Computed values

Ni(CO)4* on Ni/Si-terminated NiSi(111) precovered with 3.5 CH3/nm², slab area 1.16 × 10⁻¹⁴ cm² per cell | rev-vdW-DF2 | Ni-C bond length within the adsorbate 1.81 Å | C-O bond length within the adsorbate 1.15 Å